{"compound": "LaBiFe2O6", "space_group": "R32", "method": "DFT-PBEsol", "magnetic moment [μ_B/atom]": 0.6}
{"compound": "Cu3Au-type ScPt3", "method": "DFT-PBEsol", "c44 [GPa]": 134.1, "νH": 0.294, "longitudinal wave velocity of the polycrystalline aggregate [km s⁻¹]": 4.692, "polycrystalline shear wave velocity [km s⁻¹]": 2.535, "θD^el [K]": 338.3}
{"compound": "Na2Te3", "space_group": "Cmce", "method": "PBE+D3(BJ)", "average volume per atom [Å³ per atom]": 30}
{"compound": "orthorhombic IrCuAl", "space_group": "Imma", "system": "under 12 GPa pressure", "method": "DFT-PBE", "DOS within ~0.2 eV of EF [states/eV per atom]": 0.525}
{"compound": "orthorhombic ordered Ta0.25Nb0.75N", "space_group": "Pmm2", "system": "ε_[010] = +1.5%, uniaxial", "method": "DFT-PBE", "d_max from Ta to its first coordination shell [Å]": 2.242, "average lateral strain [%]": -0.261}
{"compound": "SnSSe", "system": "two-dimensional crystal", "method": "DFT-PBE", "remark": "doubtful", "electron effective mass [m₀]": 0.36}
{"compound": "hexagonal MgO", "space_group": "P6_3/mmc", "method": "DFT-PBE", "mean high-frequency relative permittivity": 2.644, "experiment": "MgO (NaCl type, Fm-3m): electronic permittivity 3"}
{"compound": "hexagonal GaSc5N6", "space_group": "P-6m2", "method": "DFT-PBE", "electron effective mass [m₀]": 0.53}
{"compound": "trigonal Ti2HfCN2", "space_group": "P3m1", "method": "SevenNet-l3i5 (machine-learned potential)", "average volume per atom [Å³ per atom]": 11}
{"compound": "orthorhombic SiHfSe4", "space_group": "Cmmm", "method": "DFT-PBE", "mass per unit volume [g/cc]": 6.063, "mean nearest-neighbor separation [Å]": 2.529, "cell length a [Å]": 8.675, "unit-cell parameter b [Å]": 8.921, "cell parameter along the c axis [Å]": 3.698, "mean distance between the silicon site and the 6 closest atoms [Å]": 2.506}
{"compound": "TiMo2TaTe8", "space_group": "Pmm2", "method": "LDA+U", "DOS within ~0.4 eV of EF [states/eV per atom]": 0.535}
{"compound": "monoclinic ordered Zr0.5Hf0.5Si", "space_group": "P2_1/m", "method": "PET-MAD-S 1.6 (machine-learned potential)", "formation energy from the elements [eV/atom]": -0.9}